C dangling bond (backed by three Si) near the interface of nitrided SiO2 on 4H-SiC(11-20), 0.7 Å into the 4H-SiC from interface 2, total charge 0, reaction: C• + H2 → C-H + H by RPBE (remark: one path at one site in one model; the same calculation in HSE06 missed its lab check) -> initial-state energy relative to the isolated neutral dangling bond and gas-phase H2 0.24 eV, saddle-point energy relative to the neutral dangling bond and H2 at infinite separation 0.87 eV, E_FS − E(DB⁰) − E(H2, gas) 0.48 eV, ΔE of reaction, isolated reactants to isolated products 0.32 eV
trivalent silicon defect bonded to three oxygen atoms near the SiO2/Si(001) interface in model 3, 3.6 Å into the amorphous SiO2 from interface 2, total charge 0, reaction: Si• + H2 → Si-H + H by DFT-r2SCAN (remark: one path at one site in one model; the same calculation in HSE06 missed its lab check) -> initial-state energy relative to the isolated neutral dangling bond and gas-phase H2 -0.02 eV, saddle-point energy relative to the neutral dangling bond and H2 at infinite separation 0.44 eV, E_FS − E(DB⁰) − E(H2, gas) 0.37 eV, ΔE of reaction, isolated reactants to isolated products 0.44 eV